First-principles data

Within r2SCAN, Mn6Co5Ga [Cmmm] is found to have a modulus of elasticity in shear of 100 GPa and an E-modulus of 245 GPa.
Within r2SCAN, Y5Sb3 [P6_3/mcm, No. 193] is found to have a modulus of elasticity in shear of 41 GPa and an E-modulus of 103 GPa.